InGaZnO4 (amorphous, quench rate = 3 K/ps), Zn atom (bonded to 5 O; 2.37 Å from the defect) at interstitial H (charge +1; as a hydroxyl; nearest metals Zn at 2.4 Å, Zn at 2.4 Å, In at 2.5 Å, Ga at 2.6 Å and Ga at 2.9 Å); r²SCAN (remark: such values missed their lab check; a learned potential made the glass; includes a lasting rearrangement of the glass); quadrupole coupling C_Q of ⁶⁷Zn -19.1 MHz; field-gradient asymmetry η 0.63